Calculated properties

| Compound | System | Theory | Remark | Result |
|---|---|---|---|---|
| Σ3 (111)[1-10] symmetric tilt grain boundary in bcc W | tensile test perpendicular to the GB plane at 0 K with fixed in-plane lattice parameters, 30-site bicrystal 4.5 Å wide at its narrowest, GBs 14 Å apart, E_cut = 450 eV | DFT-PBEsol | not checked against measurements; usually a few % past an instability | ideal tensile strength (ITS, max. normal stress) 47.1 GPa |
| amorphous 3:1:2 indium-gallium-zinc oxide | O atom (bonded to 2 In and 1 Zn; to 3 In and 1 Zn without the defect; 3.89 Å from the defect) at interstitial H (charge +1; as a hydroxyl; nearest metals In at 2.6 Å, In at 2.7 Å, In at 2.8 Å, Ga at 2.8 Å and In at 2.9 Å) | HSE06 on r2SCAN geometries | such values missed their lab check; a learned potential made the glass | nuclear quadrupole coupling constant C_Q of ¹⁷O 4.32 MHz |
| Pca2₁ Hf₀.₅Zr₀.₅O₂ with 6.25% Y on cation sites and 3.12% F on anion sites | zero stress, one Hf₁₅Zr₁₅Y₂O₆₂F₂ special quasirandom structure (SQS) | DFT (LDA) | not checked against measurements | unit-cell edge length a 5.213 Å; b-axis lattice constant 5.014 Å; c-axis length 5.039 Å |
| pristine Cu(111) | reaction [CHO2]* + HfCp(NMe2)3 → NMe2* + [CHO2]Hf(C5H5)(NMe2)2* (HfCp(NMe2)3 = (cyclopentadienyl)tris(dimethylamido)hafnium) at a full inhibitor layer of HCOOH (bound by HCOOH → CHO2* + ½ H2; 6.7 per nm²), less one molecule per cell,, 1.48 nm² periodic slab model | r2SCAN+rVV10 | not checked against measurements; an unconfirmed saddle | saddle-point energy relative to the isolated reactants -0.55 eV; surface reaction barrier starting from the adsorbed state 0.42 eV |